First-principles data

When Co2FeAl [P4/mmm, tetragonal] is calculated with r2SCAN meta-GGA, the permittivity at 633 nm (ε1) is 11 and the permittivity at 633 nm (ε2) is 29.
When LaAu2Ga2 [I4/mmm] is calculated with r2SCAN meta-GGA, the permittivity at 633 nm (ε1) is -3.5 and the permittivity at 633 nm (ε2) is 15.
When ordered Hf3In0.8Al0.2 [P4/mmm, tetragonal] is calculated with r2SCAN meta-GGA, the permittivity at 633 nm (ε1) is -9.3 and the permittivity at 633 nm (ε2) is 25.
When Na3Sr7Pt2 [Cmmm, orthorhombic] is calculated with r2SCAN meta-GGA, the permittivity at 633 nm (ε1) is -7.7 and the permittivity at 633 nm (ε2) is 5.2.
When Y2Zn15Al2 [R-3m] is calculated with r2SCAN meta-GGA, the permittivity at 633 nm (ε1) is 0.35 and the permittivity at 633 nm (ε2) is 41.
We ran r2SCAN meta-GGA on IrAu4Zn5 [P4/mmm, tetragonal] and found that its permittivity at 633 nm (ε1) is -15 and its permittivity at 633 nm (ε2) is 11.
We ran r2SCAN meta-GGA on Ca2SnSbN [P4/mmm, tetragonal] and found that its permittivity at 633 nm (ε1) is -0.05 and its permittivity at 633 nm (ε2) is 15.
When SmCuIn [P-62m] is calculated with r2SCAN meta-GGA, the permittivity at 633 nm (ε1) is 2.4 and the permittivity at 633 nm (ε2) is 17.